Calculated properties

Formula	Symmetry	Case	Theory	Remark	Result
amorphous oxide with a metal composition of In:Ga:Zn = 2:1:1	-	In atom (neighbours O at 2.17, 2.20, 2.21, 2.28 and 2.32 Å; H at 1.79 Å; nearest metal Zn at 2.93 Å; 1.79 Å from the defect) at interstitial H (charge -1; as H on metal; nearest metals In at 1.8 Å, Zn at 2.0 Å, In at 2.8 Å, In at 2.9 Å and Ga at 2.9 Å)	r2SCAN	not checked against measurements; a learned potential made the glass; usually not the lowest form at this charge; without the cell's charged background, about 0.2 eV higher per unit of positive charge; with the core hole its sign may differ	initial-state In 1s binding-energy shift (relative to its element's mean in the defect-free film) 0.11 eV; initial-state In 1s binding-energy shift (relative to the same atom without the defect) -0.25 eV
reaction Ir(EtCp)(cod)* → Ir(cyclo[CCH2CH2CHCHCH2CH2CH])(EtCp)* + H* on Ir(111) precovered with 1.2 (EtCp) per nm²	-	1.61 nm² cell, cod: 1,5-cyclooctadiene	RPBE//rev-vdW-DF2	any barrier to entering the layer is left out	energy of the transition state relative to the gas-phase reactant 1.86 eV
bare RuAl(110) surface	-	surface Ru atom (bonded to 6 Al and 4 Ru, and to Cl of the adsorbate; 0.1 Å above the adsorbate-free surface's top heavy atom; one of 2 alike) beside reacted AlMe2Cl (split into C2H6Al (on Ru) and Cl (on Al and Ru)), coverage = 1.00/nm2	RPBE ΔSCF on r2SCAN+rVV10 geometries	its lab check passed, but had no case like this; its calibration, in a metal, may not carry over; other products may be lower	core-level Ru 3d5/2 binding energy (from the Fermi level, calibrated to one measured line) 278.65 eV
a free-standing (011) film of 3 cation layers cut from monoclinic (P21/c) HfO2	-	bare	one-shot HSE06 on r2SCAN+rVV10 orbitals and geometries	this method missed its lab check; the k-mesh can miss a band edge	ionisation energy (from the bulk band edge, face with the higher vacuum level) 7.94 eV; ionisation energy (from the bulk band edge, face with the lower vacuum level) 7.29 eV
rhodium (Rh)	Fm-3m, cubic	H_i defect, 1 bar H2 atmosphere, in the absence of compound formation	r2SCAN	-	log10 of the solubility in H atoms per host atom (100 °C) -6.1; log10 of the solubility in H atoms per host atom (400 °C) -4.8; log10 of the solubility in H atoms per host atom (800 °C) -4.1
hydroxyl-covered wurtzite-type ZnO(0001) bearing 5.6 bridge-bonded OH groups per square nanometer	-	surface O atom (bonded to H and Zn; accepting 2 H bonds from O; 0.6 Å above the adsorbate-free surface's top heavy atom) beside intact adsorbed EtOH, coverage = 0.92/nm2	HSE06 ΔSCF on r2SCAN+rVV10 geometries	the slab has an unscreened polarization field; the slab's own field lowers the top's lines by roughly 0.2 eV against the substrate's; at best metastable, as a reacted form is lower; a bond of the surface opens	core-level O 1s binding energy (from the vacuum level of the adsorbate-free surface, calibrated to one measured line) 534.85 eV; core-level O 1s binding-energy shift (relative to the substrate's own line) 1.73 eV
clean Ru(0001)	-	surface Ru atom (bonded to 9 Ru, and to N and C of the adsorbate; 0.1 Å below the adsorbate-free surface's top heavy atom; one of 2 alike) beside intact adsorbed 1,3-dimethylimidazol-2-ylidene, coverage = 0.99/nm2	RPBE ΔSCF on r2SCAN+rVV10 geometries	its lab check passed, but had no case like this	core-level Ru 3d5/2 binding energy (from the Fermi level, calibrated to one measured line) 279.95 eV; core-level Ru 3d5/2 binding-energy shift (relative to the substrate's own line) -0.04 eV
Mg substituting for In, with extra H, close to the interface of amorphous Al2O3 with bixbyite-type In2O3(001)	-	in bixbyite In2O3, 3.8 Å from interface 1	r2SCAN	one site in one model; shallow levels aren't counted	stable charge across the gap of bixbyite In2O3 0.00 e
gaseous Ge(SiH3)2	-	name: bis(silyl)germanium	CCSD(T)//ωB97X-D3(BJ)	-	vertical ionization energy 8.67 eV
a parallel bilayer of MoS2 midway between AbA BcB and AbA CaC stacking	-	sites lettered from the bottom, anions in capitals, in an applied vertical field D/ε0, positive upward, atoms held fixed	r2SCAN+rVV10	not checked against measurements	energy relative to AbA BcB stacking at 2 V/nm 13.98 meV per unit cell
Ta2N	P-31m	O trapped at a vacancy of N, the lowest of the inequivalent N sites	r2SCAN+rVV10 on rescaled r2SCAN geometries	not checked against measurements	log10 of the vacancies per host atom needed to trap half of the O (100 °C) -25.9; log10 of the vacancies per host atom needed to trap half of the O (400 °C) -14.6; log10 of the vacancies per host atom needed to trap half of the O (800 °C) -9.3
non-crystalline InGaZnO4	-	O atom (bonded to 1 In and 2 Zn; to 1 In and 3 Zn without the defect; 1.77 Å from the defect) at an O vacancy holding two H (charge +2; as one H on metal and a hydroxyl; the missing O was bonded to 3 In and 1 Ga; nearest metals In at 2.1 Å, In at 2.2 Å, Ga at 2.3 Å, In at 2.4 Å and Ga at 3.4 Å)	HSE06 on r2SCAN geometries	such values missed their lab check; a learned potential made the glass	quadrupole coupling C_Q of ¹⁷O 4.07 MHz
a-InGaO (In:Ga = 3:1)	-	O atom (bonded to 4 In at 2.12 to 2.25 Å), quenched structure 1, no defects	r2SCAN	such values missed their lab check; a learned potential made the glass	quadrupole coupling C_Q of ¹⁷O 1.53 MHz; field-gradient asymmetry η 0.68
OOH adsorbed on the Cu(111) surface	-	-	rev-vdW-DF2	-	net Bader charge on the adsorbate -0.65 e; work function change on adsorption (one adsorbate per 0.9 nm²) -0.16 eV; highest harmonic wavenumber of the adsorbate 3559 cm-1
amorphous Si3N4 with 4.3 NH2 and 4.3 NH per nm²	-	surface N atom (bonded to N and 2 Si; 3.0 Å below the adsorbate-free surface's top heavy atom) beside reacted F2 (split into 2 × F (on Si)), coverage 0.86 per nm²	r2SCAN on r2SCAN+rVV10 geometries	one small patch, and a learned potential made the glass; the surface is metastable, as it has a lower form; other products may be lower	Bader charge of N (ground state) -1.54 e; Bader charge of N (with the core hole, counting its charge) -1.23 e
clean Mo(110)	-	C atom (in CH3; bonded to 3 H, and to 3 Mo of the surface) of the adsorbed product of the step Pt(MeCp)Me3 → Pt(MeCp)Me2* + Me*, coverage = 0.89/nm2	RPBE ΔSCF on r2SCAN+rVV10 geometries	not checked against measurements; the product may have lower forms	core-level C 1s binding-energy shift (relative to C bonded to 3 H and C in gaseous Pt(MeCp)Me3, after adding the adsorbate-free surface's work function) -2.13 eV
gaseous In(CH2tBu)Cl2	-	name: dichloro(neopentyl)indium	binary-encounter-Bethe (BEB) theory on Hartree-Fock orbitals with an ωB97M-V threshold	not checked against measurements	total electron-impact ionization cross section at 100 eV 21.7 Å²; total electron-impact ionization cross section at 200 eV 17.4 Å²; total electron-impact ionization cross section at 500 eV 10.3 Å²; total electron-impact ionization cross section at 1000 eV 6.28 Å²
titanium nitride (TiN)	-	-	RPBE + Boltzmann transport with electron-phonon scattering	the same calculation in r2SCAN missed its lab check on Hall coefficients for a constant mean free path	ordinary weak-field Hall coefficient at 295 K (negative if electron-like) -0.968 ×10⁻¹⁰ m³/C; phonon-limited Hall mobility at 295 K 5.4 cm²/(V s)
Cl on O's site in a stack of monoclinic HfO2(010) between Mo(110) electrodes with 5.6 more O per nm²	-	10.1 Å from the electrode's outer plane at interface 1, in the monoclinic HfO2, at a site bonded to 3 Hf, 9.4×10¹³ per cm²	LAK	one site in one model; not checked against measurements	formation energy at the electrode's Fermi level (against Cl2 molecules and O2 molecules) 5.44 eV
adsorbed SiH2I2 on unpassivated Si(100) with a p(2×2) buckled-dimer reconstruction	-	molecular adsorption, coverage 0.85 nm⁻²	RPBE-D3//r2SCAN+rVV10	the same calculation in r2SCAN+rVV10 missed its lab check; at best metastable, as a reacted form is lower in r2SCAN+rVV10	adsorption energy (negative if bound) -0.73 eV
freestanding (001)-oriented nonpolar Pbcn Hf0.5Zr0.5O2 thin film with a thickness of 6 cation layers	-	hkl relative to a 5.0 Å × 5.7 Å × 5.2 Å cell, alternating Hf and Zr cation planes, each surface covered with 1 H2O per 28 Å² cell	r2SCAN+rVV10	not checked against measurements; sensitive to the arrangement of H; the k-mesh can miss a band edge	electron affinity (from the bulk band edge, mean of both faces) 1.54 eV
atomic I on Si-terminated IrSi(011) (axes b < a < c)	-	-	r2SCAN+rVV10//rev-vdW-DF2	the same calculation in rev-vdW-DF2 missed its lab check	adsorption energy (negative if bound) -2.67 eV; formation energy (against HI(g) and H2(g)) -1.58 eV
one H2O molecule incorporated in a-In2O3 (intact or as two OH groups)	-	average over sites adjacent to voids	DD-PBE0	a learned potential made the glass; not checked against measurements, and a related check on crystals missed	energy as two hydroxyls less that as the whole molecule -0.59 eV
amorphous oxide with a metal composition of In:Ga:Zn = 4:1:1	-	In atom (bonded to 4 O; to 6 O without the defect; 3.20 Å from the defect) at an O vacancy holding two H (charge +2; as one H on metal and a hydroxyl; the missing O was bonded to 4 In; nearest metals In at 2.1 Å, In at 2.2 Å, In at 2.3 Å, In at 2.7 Å and In at 3.6 Å)	LAK on r2SCAN geometries	such values missed their lab check, which had only other elements; a learned potential made the glass; includes a lasting rearrangement of the glass	quadrupole coupling C_Q of ¹¹⁵In -322 MHz
gaseous NiHCp	-	-	PW6B95-D3(BJ)//ωB97X-D3(BJ)	the singlet is spin-contaminated, so the true gap may be twice this	energy of the singlet relative to the triplet 34.8 kJ/mol
rutile TiO2 with 2 Ga for Ti and 1 O vacancy in 8 formula units	-	lowest arrangement found, (001) film at +2% biaxial strain, space group P1	r2SCAN+rVV10	not checked against measurements	strain energy relative to the stress-free cell 23.1 meV per formula unit; mean in-plane stress (positive if tensile) 5.6 GPa
B4C	Cm	Sn on C's site, on the 2a site with 6 B neighbours at a mean 1.74 Å	DD-RSH-CAM	-	distance from the Sn atom to its nearest neighbour, B (charge +1) 1.92 Å; displacement of the Sn atom from the lattice site (charge +1) 0.38 Å; distance from the Sn atom to its nearest neighbour, B (charge 0) 1.93 Å; displacement of the Sn atom from the lattice site (charge 0) 0.33 Å; distance from the Sn atom to its nearest neighbour, B (charge -2) 1.98 Å; displacement of the Sn atom from the lattice site (charge -2) 0.45 Å
second transition state in the aqueous cleavage of the Ge-O bond of Ge(OH)3-OSiH3 (a cluster model of SiGe's oxide) by H2PO4⁻	-	3 further explicit waters, etchant at 1 mol/L, associative path; at this point: Ge-O breaks and H transfer	ωB97M-V/SMD//B3LYP-D4	-	Ge-O Wiberg bond order (bond to the leaving group) 0.36; intrinsic atomic orbital charge on the central Ge 1.73 e; intrinsic atomic orbital charge on the leaving O -0.90 e
gas-phase dissociative electron attachment e⁻ + ZrEtCl2 → ZrEtCl⁻ + Cl	-	-	ωB97M-V//ωB97X-D3(BJ)	not checked against measurements	thermochemical threshold energy at 0 K 4.52 eV
one Hf atom on free-standing monolayer h-BN with a single B vacancy whose 3 rim atoms are replaced by O	-	-	r2SCAN+rVV10	this method missed its lab check	binding energy (at its deepest site, against the free atom, positive if bound) 2.09 eV; energy relative to the free atom (at the transition state for passing through) 0.02 eV; energy relative to bulk Hf (at its deepest site) 4.59 eV; energy relative to bulk Hf (at the transition state for passing through) 6.71 eV; energy relative to an adatom on the pristine sheet (at its deepest site) -1.23 eV; energy relative to an adatom on the pristine sheet (at the transition state for passing through) 0.89 eV
gaseous BCl2(OPh)	-	-	PBE0-D3(BJ)	-	dipole moment 2.17 D; HOMO energy -7.41 eV; calculated HOMO-LUMO gap 6.64 eV; zero-point energy 269.0 kJ/mol; standard entropy at 298 K 402 J/(mol K); harmonic wavenumber of the strongest infrared band 1382 cm-1
AuCu3-type lanthanum tristannide	-	single-crystalline, specularity parameter p = 0, average over crystal orientations	PBEsol + a Boltzmann size-effect model	not checked against measurements; its bulk resistivity comes from a calculation that missed its lab check; the lattice has imaginary phonons at 295 K in one or more functionals	square-wire resistivity at 295 K (5 nm wide) 37.7 μΩ cm; square-wire resistivity at 295 K (10 nm wide) 28.1 μΩ cm; square-wire resistivity at 295 K (20 nm wide) 23.4 μΩ cm; square-wire resistivity at 295 K (50 nm wide) 20.8 μΩ cm